{"formula": "RuAs4", "sg": "P-1, triclinic", "xc": "r2SCAN+rVV10", "net spin moment [μB/atom]": 0.00}
{"formula": "AlGeO3", "sg": "C2/m, monoclinic", "xc": "hybrid DFT (HSE06)", "calculated band gap Eg [eV]": 5.92}
{"formula": "TlBi3Te2I6", "sg": "R-3m, rhombohedral", "case": "(10-14)-oriented surface", "xc": "r2SCAN+rVV10", "surface formation energy [J/m^2]": 0.23}
{"formula": "Mg2PdSb", "sg": "F-43m, cubic", "xc": "r2SCAN, from the Fermi surface", "⟨ωp⟩ [eV]": 5.54}
{"formula": "La2ZnSnO6", "sg": "P2_1/c, monoclinic", "case": "wavelength: 193, thickness: 2000, diameter: 50, bias: 3, gap: HSE06, bands: semilocal", "xc": "a photodiode's simulation (drift-diffusion, with HSE06's gap and AMSET on r2SCAN's bands)", "photodiode f_3dB [GHz]": 3.48, "QE at 193 nm [%]": 100, "efficiency-bandwidth product [GHz]": 3.48, "saturation photocurrent per unit area [A/cm²]": 524.7}
{"formula": "HgNpO4", "sg": "Immm, orthorhombic", "xc": "r2SCAN+U", "ρ [g/cc]": 7.57}
{"formula": "Cu3SiS4", "sg": "I-42m, tetragonal", "xc": "DFT (r2SCAN)", "lowest principal resistivity ρ_min at 300 K (phonon scattering only) [μΩ·cm]": 58.80}
{"formula": "Ca3Pb2Si3O11", "sg": "P3, trigonal", "case": "(0001)-oriented surface", "xc": "DFT (r2SCAN)", "remark": "may be polar", "surface formation energy [J/m^2]": 0.96}